{"formula": "amorphous 3:1:1 indium-gallium-zinc oxide", "case": "O atom (bonded to 1 Ga and 3 Zn at 1.86 to 2.06 Å), sample 5, generated by quenching, no defect introduced", "xc": "HSE06 on r2SCAN geometries", "remark": "such values missed their lab check; a learned potential made the glass", "quadrupole coupling C_Q of ¹⁷O [MHz]": -3.08}
{"formula": "amorphous Si36F8O68 representing fluorosilicate glass (SiOF) with 7 at.% F", "case": "reaction Si-F + H2S → Si-SH + HF of one molecule with one Si-F bond, single 1.58 Å bond chosen as typical, d(Si–F) = 1.58 Å and d(Si–O) = 1.60, 1.60, 1.62 Å at the attacked Si, leaving F coordinated to 1 Si", "xc": "r2SCAN on r2SCAN+rVV10 geometries", "remark": "barely checked against measurements; the glass is a bond-switching model; probably about 0.2 eV too low, to judge by coupled cluster on molecules", "transition-state energy (relative to the free gas and the empty glass) [eV]": 2.03, "activation barrier (from the molecule's lowest state beside the bond) [eV]": 2.25}